DFT results

| Compound | Symmetry | Case | Functional | Result | lab value |
|---|---|---|---|---|---|
| orthorhombic Ir$_{2}$Os | No. 71 | - | r2SCAN+rVV10 | volume 14 Å³/atom | - |
| Li2MgSiC2 | I-42d | - | r2SCAN | volume 10 Å³/atom | - |
| monoclinic PtPdRu$_{2}$ | No. 10 | - | r2SCAN | density ρ 14.61 g/cm^3; atomization energy per atom 5.58 eV/atom; DOS at E$_{F}$ 0.89 per eV per atom | - |
| monoclinic V$_{16}$Ta$_{5}$S$_{40}$ | No. 6 | - | r2SCAN | magnetization M 0.0 μ_B/atom | - |
| monoclinic Hg$_{6}$Si$_{2}$O$_{7}$ | No. 12 | - | r2SCAN | density ρ 8.35 g/cm^3; decomposition energy (negative if stable) 57 meV per atom; atomization energy per atom 3.46 eV/atom | density 9.4 g/cm³ (edgarbaileyite, directly measured) |
| Rb3AuSe2 | R-3c | - | r2SCAN+rVV10 | shear modulus 6 GPa; modulus of elasticity 17 GPa | - |
| SbAsO3 | Cc | - | r2SCAN+rVV10 | magnetization M 0.0 μ_B/atom | - |
| tetragonal Sn$_{3}$Ga$_{2}$Ca$_{3}$O$_{12}$ | No. 142 | - | r2SCAN | shear modulus 64 GPa; modulus of elasticity 165 GPa | - |
| tetragonal In$_{3}$Ir | No. 82 | - | r2SCAN | density ρ 10.68 g/cm^3; decomposition energy (negative if stable) 94 meV per atom; atomization energy per atom 3.75 eV/atom; DOS at E$_{F}$ 0.54 per eV per atom | - |
| tetragonal Hf$_{2}$N$_{2}$Te | No. 131 | - | HSE06 | calculated minimum direct band gap 1.56 eV; calculated E$_{g}$ (with SOC) 1.27 eV | - |
| monoclinic InSbO$_{4}$ | No. 14 | - | r2SCAN+rVV10 | B$_{0}$ 195 GPa | - |
| rhombohedral LaNaO$_{2}$ | No. 166 | - | r2SCAN | density ρ 5.19 g/cm^3; decomposition energy (negative if stable) 74 meV per atom; atomization energy per atom 5.49 eV/atom | - |
| trigonal Zr$_{2}$AcN$_{3}$ | No. 164 | - | r2SCAN | B$_{0}$ 188 GPa | - |
| trigonal AlRh$_{3}$Fe$_{2}$ | No. 164 | (01$\bar{1}$2) slab, slab: large | RPBE | O adsorption energy (RPBE) -0.13 eV | - |
| trigonal Ti$_{3}$C$_{2}$N | No. 164 | (10$\bar{1}$4) slab | the study of adsorption in HSE06+D4 (starting from r2SCAN's structures) | ΔE$_{ads}$ of H (HSE06-D4) -0.52 eV; ΔE$_{ads}$ of Cl (HSE06-D4) -1.47 eV; difference in adsorption energies ΔE$_{ads}$(H) − ΔE$_{ads}$(Cl) from D4-corrected HSE06 0.95 eV | - |
| tetragonal Mn$_{9}$Ge | No. 83 | - | r2SCAN | volume 14 Å³/atom | - |